Calculated properties

When the removal of one surface atom as Si(g) on bare buckled-dimer Si(100), p(2×2) cell, following sulfur adsorption to 1.7 × 10¹⁴ cm⁻² (surface area of 1.18 nm² per cell) is calculated with rev-vdW-DF2//r2SCAN+rVV10 (remark: not checked against measurements; an upper bound), the energy of removal at the most favourable site found, using surface ligands where any are needed is 4.94 eV. When a Zn atom (bonded to 4 O; 3.36 Å from the defect) at an O vacancy (charge +2; the missing O was bonded to 2 Ga and 1 Zn; nearest metals Zn at 2.1 Å, Ga at 2.4 Å, Zn at 2.9 Å, Ga at 2.9 Å and In at 3.1 Å) in amorphous-phase InGaZnO4 is calculated with HSE06 on r2SCAN geometries (remark: such values missed their lab check; a learned potential made the glass), the zinc-67 quadrupolar coupling C_Q is -17.9 MHz. We ran rev-vdW-DF2 on r2SCAN+rVV10 geometries on the reaction Si-H + HBr → Si-Br + H2 of one molecule with one Si-H bond in a-SiCN:H with 21 at.% H (modeled as Si46N32C26H28) (for a single 1.49 Å bond picked because its product lies low, with 1 H, 2 N and 1 C on the attacked Si and 1 Si on the leaving H) (remark: not checked against measurements; the glass is a bond-switching model; this glass's gap and easiest reactions may be those of defects) and found that its energy of the unreacted molecule adjacent to the bond vs. the isolated molecule and guest-free glass is -0.04 eV. When V_O near an interface of HfO2/SiO2/Si(001) (0.3 Å into the Si from interface 1, the upper (001) face of Si against SiO2, total charge 0, reaction: Si-Si + H2O → Si-OH + H-Si) is calculated with HSE06 + transition-state theory with a kT/h prefactor (remark: one path at one site in one model; the molecule starts bonded to another atom; not checked against measurements), the log₁₀ of the forward reaction rate (s⁻¹) including zero-point energy at 125 °C is -27.0 and the log₁₀ of the forward reaction rate (s⁻¹) including zero-point energy at 400 °C is -10.4. We ran HISS on the complex formed by Al replacing Si and C replacing Si in beta-silicon nitride (M_tot = 2 μ_B at q = +1, M_tot = 1 μ_B at q = 0) (remark: the same atoms are lower as another defect; a lower electronic state was found; a real capture probably passes through an excited state; such barriers missed their lab check, and real ones can be far lower) and found that its classical hole trapping barrier from configuration-coordinate potential energy curves, defect charge 0 before capture is 0.07 eV and its hole capture barrier from Marcus theory (initial charge state 0) is 0.07 eV. When C on O's site next to La on Hf's site in monoclinic HfO2 (space group P21/c) (on the O site with 3 Hf neighbours at a mean 2.08 Å, net spin 2 μB at charge +1 and 1 μB at charge 0, in a metastable form at charge 0) is calculated with DFT (r2SCAN) (remark: it has rearranged away from the named sites; one charge is never the lowest (negative U); such values missed their lab check), the emission FWHM at 0 K for electron capture in charge state +1 is 0.45 eV. When the complex formed by C replacing O and H at an interstitial site in alpha-alumina (M_tot = 0 μ_B at q = +1, M_tot = 1 μ_B at q = 0) is calculated with DD-r2SCAN + one-dimensional multiphonon theory with HSE06 coupling (remark: a lower electronic state was found; one vibration describes it poorly; from an extrapolated curve; other routes probably dominate; depends on where the coupling is taken; such values missed their lab check badly, and real capture can be far faster), the direct nonradiative multiphonon electron capture cross section at room temperature, initial charge state +1 is 8.4e-19 cm². When the band of the O-H stretch of hydrogen-bonded OH bonded to Hf and Si (one mode per cell) at the reacting site before the step O-HfCl3* + iPrOH → O-HfCl2(OiPr)* + HCl (earlier: HfCl4 binds at O-H and loses Cl as HCl) on (101)-oriented alpha-cristobalite SiO2 with 4.9 Q3 Si-OH surface sites per nm² (in-plane cell area of 1.6 nm²) is calculated with DFT (PBEsol) (remark: not checked against measurements), the IIR per cell (E ⊥ surface) is 4.1 km/mol. When an ordered monolayer of the carboxylic acid C5H10O2 (R-COOH → RCOO* + ½ H2, R = butyl) on clean tantalum (110) surface (3.72 × 10¹⁴ molecules/cm², 2 per cell) is calculated with rev-vdW-DF2 (remark: a carboxylate has bent over, and binds through its carbon too), the mean molecule–substrate bond count is 7.5 per molecule. When a C atom (bonded to H and N) of gaseous hydrogen cyanide (HCN) (in the isolated-molecule limit) is calculated with all-electron r2SCAN ΔSCF on r2SCAN+rVV10 geometries, the C 1s core-level shift with respect to C bound to 4 H atoms in gaseous CH4 is 2.69 eV. We ran DFT (r2SCAN) on an O atom (bonded to 3 In; 3.47 Å from the defect) at an O vacancy (charge 0; the missing O was bonded to 2 In and 1 Ga; nearest metals In at 1.9 Å, In at 2.1 Å, Ga at 2.2 Å, In at 3.6 Å and In at 3.6 Å) in amorphous In-Ga oxide (In:Ga = 2:1) (remark: such values missed their lab check; a learned potential made the glass; it may ionize in a larger cell) and found that its ¹⁷O quadrupolar coupling constant C_Q is 4.20 MHz and its quadrupole asymmetry parameter η is 0.77. When gaseous SbCl2(OSiMe3) (name: dichloro(trimethylsiloxo)antimony) is calculated with ωB97X-D3(BJ), the ZPVE is 3.231 eV. We ran DFT (r2SCAN) on an added fluorine atom in amorphous Cu50Ta50 (average over simulation cells, lowest-energy site half occupied, in equilibrium with F2 treated as an ideal gas) (remark: not checked against measurements; a learned potential made the glass) and found that its decimal logarithm of the gas-phase pressure in bar at 25 °C is -78.1, its decimal logarithm of the gas-phase pressure in bar at 100 °C is -60.7 and its decimal logarithm of the gas-phase pressure in bar at 400 °C is -29.9. We ran BEEF-vdW on rescaled rev-vdW-DF2 geometries on outward diffusion of O at the Si/Ti-terminated C54-TiSi2(131) surface (axes a < b < c, the most weakly bound atom of an adsorbed layer of 5.4 O atoms/nm² (4 per cell), with the others left on the surface, from its most stable site up to 2.15 Å deep to that on the surface) (remark: not checked against measurements; metastable, as a structure with another adatom moved lies lower; a lower route may have been missed; the saddle leads to a state with another adatom moved) and found that its overall classical barrier height (ZPE excluded) is 0.06 eV. When the TiN/o-Hf0.5Zr0.5O2/TiN stack in short circuit ((001)-oriented Pca2_1 film, Ti-terminated (111) electrodes) (8 cation planes thick, ordered alloy, rock-salt TiN strained to fit the film, abrupt single-domain model, polarization counted from cubic fluorite, with Zr in place of all the outermost cations at its top interface, polarized toward the top interface, at the interface that the polarization points away from) is calculated with r2SCAN+rVV10 (remark: not checked against measurements), the distance between the film's outermost cation plane and the first electrode plane is 2.77 Å, the first-layer buckling of the electrode is 0.16 Å, the electrode Bader charge (half nearest the interface) is 6.05 e/nm², the ⟨q_Bader⟩ of the film's outermost O atoms is -1.40 e and the z(outermost O) − z(outermost cations) in the film (z pointing outward) is 1.67 Å. We ran r2SCAN with half a core hole on an O atom (neighbours Ga at 1.86 Å (which has 4 O), Ga at 1.87 Å (4 O), Ga at 1.92 Å (4 O); 2.36 Å from the defect) at an O vacancy (charge 0; the missing O was bonded to 3 Ga; nearest metals Ga at 1.6 Å, Ga at 1.8 Å, Ga at 2.1 Å, Ga at 3.1 Å and Ga at 3.3 Å) in amorphous Ga2O3 (remark: such values missed their lab check; a learned potential made the glass) and found that its ΔE_onset (O K-edge XAS, relative to the same atom without the defect) is -0.46 eV and its change in oxygen K-edge X-ray absorption centroid energy from that of the same atom without the defect is -0.21 eV. When a Si dangling bond (backed by three N) with added CH3 near the interface of Si3N4 on the polar faces of GaN (1.0 Å into the amorphous Si3N4 from interface 2, the N face, (000-1), of GaN against Si3N4) is calculated with hybrid DFT (HSE06) (remark: one site in one model), the total spin moment in charge state 0 is 0.00 μ_B. We ran RPBE//rev-vdW-DF2 on the reaction Al(CH3)2(Cp)* → Al(CH3)2* + (Cp)* on Al/Ir-terminated IrAl(110) (remark: an adsorbate's ring lies on the surface, and has nearly left its metal) and found that its barrier height from the adsorbed reactant to the transition state is 0.46 eV. We ran binary-encounter-Bethe (BEB) theory on G0W0 levels//ωB97X-D3(BJ) on gaseous LuI (name: lutetium monoiodide) (remark: not checked against measurements) and found that its peak total electron-impact ionisation cross-section is 11.4 Å² and its electron impact energy at maximum σ_ion is 53 eV. When the initial complex of ScH2Cl with SiH4 on the gas-phase ligand-exchange pathway to ScH3 + SiH3Cl (singlet spin state) is calculated with ωB97X-D3(BJ), the r(Si–Cl) for the bond made in the reaction is 4.51 Å and the Mayer bond order of the Si–Cl bond formed in the reaction is 0.00. We ran DFT (r2SCAN) on MgZnO2, Pmc2₁ phase, with 3.12% of O replaced by F (1.3 × 10^21 cm^-3) (ordered alloy, periodic array of neutral dopants, site beside 2 Mg and 2 Zn, at the undoped r2SCAN lattice, site symmetry m, no spin-orbit coupling) (remark: not checked against measurements; another form is close in energy, and other methods may prefer it) and found that its EF − EC is 1.068 eV. When a SnSSe (S-Sn-Se from the bottom) on ZrSe2 bilayer as its top layer slides from the AbC AcB into the AbC BaC stacking (site letters run upward, cations lowercase and anions uppercase, layers constrained to equal in-plane lattice constants) is calculated with r2SCAN+rVV10 (remark: not checked against measurements), the interlayer binding energy per area in AbC AcB stacking is 16.48 meV Å⁻², the sliding barrier out of AbC AcB stacking is 20.81 meV per unit cell, the ΔEb/A for sliding out of AbC AcB stacking is 1.698 meV Å⁻², the sliding barrier out of AbC BaC stacking is 10.51 meV per unit cell and the τ_max for interlayer sliding out of AbC AcB stacking is 368 MPa. We ran ωB97M-V//r2SCAN+rVV10 on iPrOH adsorbed on hydroxylated wurtzite ZnO(0001), with 5.6 bridging OH per nm² (coverage 0.92 per nm², reacted: split into C3H7O (on Zn) and H (on O), 1 O-H bond opened) (remark: not checked against measurements; the slab has an unscreened polarization field; other products may be lower) and found that its reactive adsorption energy from the gas (negative if exothermic) is -1.36 eV. We ran LAK on r2SCAN geometries on an O atom (bonded to 1 In and 2 Zn; to 2 In and 2 Zn without the defect; 3.30 Å from the defect) at an O vacancy (charge 0; the missing O was bonded to 2 In and 2 Zn; nearest metals In at 1.7 Å, Zn at 1.7 Å, In at 2.4 Å, Zn at 2.7 Å and Zn at 3.1 Å) in amorphous phase of In-Ga-Zn-O with 5:1:6 cation stoichiometry (remark: such values missed their lab check; a learned potential made the glass) and found that its ¹⁷O quadrupolar coupling constant C_Q is 0.97 MHz.